First-principles data

C₆Ca₃FeMg₂O₁₈ [P1̄, #2] was studied in r²SCAN+U (remark: without scattering by spins), where its lattice thermal conductivity along the a axis at 300 K from the Boltzmann transport equation with r2SCAN+U equals 5.04 W/(m K), its b-axis κ_L at 300 K from the phonon BTE with r2SCAN+U equals 4.43 W/(m K), its κ_L along c at 300 K (r2SCAN+U, phonon BTE) equals 4.16 W/(m K), its lattice thermal conductivity along the most conductive direction at 300 K (BTE, r2SCAN+U) equals 5.04 W/(m K) and its average κ_L at 300 K without isotope scattering (r2SCAN+U, phonon BTE) equals 4.59 W/(m K). C₂GaHf₄ [Cmcm, #63] was studied in r2SCAN, where its electron-phonon resistivity at 300 K equals 33.4 μΩ·cm. YInO3 [P63cm] was studied in r²SCAN with the gap of HSE06, with independent particles, where its largest principal static electronic refractive index n(0) equals 1.95 and its E_0 (Wemple-DiDomenico model) equals 8.7 eV. Hf3Co4Si4 [Immm] was studied in r2SCAN, where its total magnetic moment per atom equals 0.17 Bohr magnetons per atom. I₃K(001) surface [Pnma, #62] was studied in r2SCAN, where its γ_surf equals 0.09 J m⁻². Within PBEsol, Nb4CoSi [P4/mcc] is found to have a modulus of rigidity of 106 GPa and a Young's modulus of 270 GPa. Within r²SCAN, from the optical spectrum, Ir₂S₂Sc₇ [Imm2, #44] is found to have a plasma frequency ω_p of the free electrons of 1.37 eV. Within an optimally tuned hybrid (PBE-based), CaLi₂S₄Si [I4̄2m, #121] is found to have a computed lowest direct band gap minus fundamental band gap from the optimally tuned hybrid of 0.00 eV, a tuned fraction of short-range exact exchange of 35.5 % and a spread of the Wannier function used for tuning of 2.06 Å². Li2SnSe3 [Cc] was studied in HSE06, where its computed E_g^dir equals 2.17 eV. As₁₄O₂₄W [P1, #1] was studied in r²SCANh, where its computed band gap equals 4.64 eV. HfO₆V₂ [Pbcn, #60] was studied in r²SCAN+U, where its bulk elastic modulus equals 228 GPa. Within r2SCAN, HfSeSi [P4/nmm, #129] is found to have a density ρ of 8.20 g cm⁻³, a signed distance to the hull of all other phases (positive above) of -36 meV/atom, an atomisation energy per atom of 5.62 eV atom⁻¹ and a Fermi-level density of states of 0.17 per eV per atom. Measurements on HfSeSi (P4/nmm) find a density of 8.65 g/cm³ (tetragonal, X-ray density). Within r²SCAN+rVV10, AlInSe₄Zn(100) surface [I4̄, #82] is found to have a γ_surf of 0.64 J m⁻². 3C-CSi was studied in r2SCAN, where its density ρ equals 3.22 g cm⁻³, its signed distance to the hull of all other phases (positive above) equals -299 meV/atom and its atomisation energy per atom equals 6.44 eV atom⁻¹. Experimentally, it has a density of 3.211 g/cm³ (3C) and a cohesive energy of 6.34 eV per atom (β (cubic)). Within r²SCAN+U, GaO₆Sr₂Ta [I4/m, #87] is found to have a formation enthalpy of -3.14 eV atom⁻¹. LaO₉V₃(001) surface [P2₁/m, #11] was studied in r2SCAN, where its γ_surf equals 0.41 J m⁻². CuZn2GaS4 [I-42m] was studied in Boltzmann equation in r²SCAN, where its off-diagonal share of the lattice thermal conductivity at 300 K from r2SCAN Boltzmann transport equals 1.32 %, its lattice thermal conductivity anisotropy ratio κ_max/κ_min at 300 K (BTE, r2SCAN) equals 1.05, its lowest directional κ_L at 300 K (r2SCAN, phonon BTE) equals 15.86 W/(m K), its r2SCAN BTE mode-averaged phonon linewidth normalized by frequency at 300 K equals 2.27 %, its BTE-calculated mean phonon thermal conductivity κ_ph at 300 K using the r²SCAN functional equals 16.10 W/(m K) and its direction-averaged κ_L (r2SCAN, 300 K, 20 nm grains) equals 2.49 W/(m K). Within r²SCAN with the gap of HSE06, with independent particles, LaO₁₁Sr₂Ta₃ [Immm, #71] is found to have a largest principal static electronic refractive index n(0) of 2.03 and an E_0 (Wemple-DiDomenico model) of 9.0 eV. Ag₂Pd₆S [Fm3̄m, #225] was studied in isotropic Eliashberg theory in r²SCAN, where its T_c (isotropic Migdal–Eliashberg) equals 0.0 K. Within HSE06+D3, Ga2BiSb [I-42d] is found to have a total magnetic moment per atom of 0.00 Bohr magnetons per atom. Within r2SCAN, Au₄SbTl₂ [P1̄, #2] is found to have a density ρ of 12.74 g cm⁻³, a signed distance to the hull of all other phases (positive above) of -1 meV/atom, an atomisation energy per atom of 2.99 eV atom⁻¹ and a Fermi-level density of states of 0.27 per eV per atom. Within HSE06, chalcopyrite As₂CdSi is found to have a computed E_g^dir of 1.43 eV. As measured, As2CdSi (I-42d) has a band gap of 1.52 eV. Within r2SCAN, the (101) surface of FeIn3 [P42/mnm] is found to have an E_vac − E_F of 4.27 eV. Cd₂S₄Si [I4̄, #82] (carriers: both) was studied in a thermal average over PBEsol's bands (fitted to HSE06's, with spin-orbit coupling), where its m*_h,cond (HSE06 bands) equals 1.098 mₑ.